{"formula": "CrV2NbN4", "sg": "Cmmm, orthorhombic", "xc": "PBEsol", "net spin moment [Bohr magnetons per atom]": 0.16}
{"formula": "InZr2B", "sg": "R-3m, rhombohedral", "xc": "PBEsol+SOC", "volume [Å3/atom]": 19.0}
{"formula": "CuAuTe", "sg": "Cmcm, orthorhombic", "xc": "r2SCAN", "DOS within ~0.2 eV of EF [states/eV per atom]": 0.099}
{"formula": "SnTl2F2Cl4", "sg": "C2/m, monoclinic", "case": "ε_biax = -1% in the (001) plane", "xc": "vdW-DF-cx", "calculated minimum direct band gap [eV]": 3.222}